Computed values

compound	symmetry	case	experiment	functional	remark	result
AgCNi3	Pm-3m, #221	on the lattice of MgCNi3	-	DFT-r2SCAN	-	DOS near EF (about ±0.2 eV) 0.589 states/eV per atom; spin polarisation near the Fermi level 30.32 %; largest single-site spin moment (m_max) 0.267 Bohr magnetons
TiSiC2	R3m, #160	-	-	PET-OMat-S (machine-learned potential)	without LO-TO splitting	top zone-centre optical mode 733 cm^-1
Li3Sb	Fm-3m	-	a = 6.56 Å (β, cubic), density 3.29 g/cm³ (β)	DFT-r2SCAN	-	a 6.531 Å; D_calc 3.400 g/cm3; mean nearest-neighbour distance 2.828 Å; shortest Sb nearest-neighbour distance 2.828 Å; longest Sb bond length in the first coordination shell 2.828 Å
iridium dioxide	P4_2/mnm, #136	-	-	DFT-r2SCAN	-	DOS near EF (about ±0.2 eV) 0.479 states/eV per atom